At the GGA-PBEsol level, the band of the umbrella of CH3 bonded to Si (9 modes per cell) on SiO2 (amorphous, surface OSiMe3: 2.1 nm⁻², surface OH: 2.1 nm⁻²) (simulation cell of 1.5 nm²) (remark: such values missed their lab check in r2SCAN+rVV10; one small patch, and a learned potential made the glass) shows an ω_harm (intensity-weighted mean) of 1212 cm⁻¹.
At the r2SCAN+rVV10 level, the band of the O-H stretch of OH bonded to Hf (2 modes per cell) at the reacting site before the step Mo(CO)6 → Mo(CO)5* + CO on hydroxylated monoclinic HfO2(-111), with 2.3 terminal OH and 2.3 bridging OH per nm² (1.3 nm² cell) (remark: such values missed their lab check in r2SCAN+rVV10) shows an ω_harm (intensity-weighted mean) of 3809 cm⁻¹, a Morse-estimated fundamental ν_01 of 3623 cm⁻¹ and a harmonic frequency of the deuterated isotopologue (D replacing H) of 2772 cm⁻¹.